Calculated properties

1. Sc4Ru3Si (space group P4/mmm), (110) surface, 9.1 Å film: r2SCAN+SOC E<sub>vac</sub> − E<sub>F</sub> 4.15 eV
2. Hf<sub>2</sub>ZrIn<sub>3</sub>(010) (space group Cmmm), 13.1 Å thick film: SOGGA E<sub>vac</sub> − E<sub>F</sub> 3.91 eV
3. La3NTeSe (space group P21/m), (110) surface, 11.4 Å film: DFT (PBEsol) E<sub>vac</sub> − E<sub>F</sub> 2.74 eV
4. Pt<sub>3</sub>Ag<sub>2</sub>, (0001)-cut slab, roughly 12 Å in thickness, outermost Pt sites occupied by Cu: rev-vdW-DF2 (remark: doubtful) E<sub>vac</sub> − E<sub>F</sub> 4.88 eV
5. Ca<sub>2</sub>RuSi<sub>2</sub>(010) (space group C2/m), 6.4 Å thick film: hybrid DFT (HSE06) E<sub>vac</sub> − E<sub>F</sub> 3.66 eV
6. Ta2Te2Se, sheet: TASK E<sub>vac</sub> − E<sub>F</sub> 4.59 eV
7. Ru<sub>2</sub>Pt<sub>3</sub>(10-11) (space group R-3m), 9.4 Å thick film: v2-sregTM E<sub>vac</sub> − E<sub>F</sub> 5.11 eV
8. TaGa<sub>2</sub>Al(100) (space group I4/mmm), 7.6 Å thick film: HSE03 E<sub>vac</sub> − E<sub>F</sub> 4.33 eV